DFT results

Q: What does PBEsol+D3(BJ) give for orthorhombic AlGaP2 [Pmn2_1]?
A: The energy of mixing from AlP and GaP in the P42/mnm structure is 3.242 meV/atom.